First-principles data

Crystal  System  Method  Remark  Result
reaction HfHCpCl2* → HfHCpCl* + Cl* on Hf/N-terminated HfN(100)  -  r²SCAN+rVV10//rev-vdW-DF2  this method puts whole depositions too far uphill  ΔE of reaction with adsorbates at infinite separation 0.10 eV
H-elimination step cyclo[C(CHCHO)CHCHCHCH]* → cyclo[C(CHCO)CHCHCHCH]* + H* on an Rh(100) slab  -  r²SCAN+rVV10//rev-vdW-DF2  not checked against measurements  ΔE of reaction with adsorbates at infinite separation -0.11 eV
the reaction CH3NC(CH3)NCH* → CH3NC(CH3)N* + CH* on Al-terminated NiAl(100)  -  RPBE//rev-vdW-DF2  not checked against measurements  ΔE of reaction with adsorbates at infinite separation -1.35 eV
formation of COOH* and H* from HCOOH* on the Ir(111) slab with EtCp preadsorbed at a surface density of 1.9 nm⁻²  1.61 nm² cell  rev-vdW-DF2  not checked against measurements  ΔE of reaction with adsorbates at infinite separation -0.65 eV
reaction of adsorbed Ni(tmeda)Cl₂ with adsorbed AlI₂ to give adsorbed Ni(tmeda)Cl and adsorbed AlClI₂ on Al-terminated Ni₂Al₃(101̄1)  tmeda: tetramethylethylenediamine  RPBE//rev-vdW-DF2  this method puts whole depositions too far uphill  ΔE of reaction with adsorbates at infinite separation -0.77 eV
CH₂NCCH* → CHCN* + CH₂* on the Al/Cu-terminated η2-CuAl(001) surface, indexed with b < c < a  -  rev-vdW-DF2  not checked against measurements  ΔE of reaction with adsorbates at infinite separation -0.47 eV
the reaction CHCHNH* → CHCHN* + H* on Co/Si-terminated CoSi2(110)  -  RPBE//rev-vdW-DF2  not checked against measurements  ΔE of reaction with adsorbates at infinite separation 0.35 eV
CHNH* → CH* + NH* on the Al/Cu-terminated θ-CuAl₂(101) surface  -  optB88-vdW//rev-vdW-DF2  not checked against measurements  ΔE of reaction with adsorbates at infinite separation -0.53 eV
beta-Si₃N₄ (0001) surface, 6.0 NH₂/nm² + 6.0 NH/nm²  reaction N-H* + TaCl5 → N-TaCl4* + HCl (first ligand exchange), 1.50 nm² cell  ωB97M-V//r²SCAN+rVV10  not checked against measurements; other bonds change too  energy change on going from the separated reactants to the separated products -1.13 eV
α-cristobalite SiO₂(101) with single silanols (one OH per surface Si) at 4.9 per nm²  reaction O-AlEt2* + O3 → O-AlEt(OOOEt)* (oxidant's insertion; following O-H* + AlEt3 → O-AlEt2* + C2H6; the grafted Al is bonded to one O and one OH of the surface), 1.63 nm² cell  HSE06-D3(BJ)//r²SCAN+rVV10  not checked against measurements  reaction energy relative to the separated reactants -3.85 eV; energy change from the separated reactants to the product, at the best site located -4.02 eV
HI* → H* + I* on CO-precovered Mo(110) (12.5 CO/nm²)  1.12 nm² cell  optB88-vdW//rev-vdW-DF2  not checked against measurements  ΔE of reaction with adsorbates at infinite separation -0.83 eV
Si₃H₈(ad) → SiH₃SiH₂SiH₂(ad) + H(ad) on Ni/Si-terminated NiSi(111) precovered with 6.9 × 10¹⁴ Cl atoms/cm²  1.16 nm² cell  r²SCAN+rVV10//rev-vdW-DF2  not checked against measurements; an adsorbed state may be short-lived; the layer rearranges into a higher form than its reference, and a lower one may exist  ΔE of reaction with adsorbates at infinite separation -0.25 eV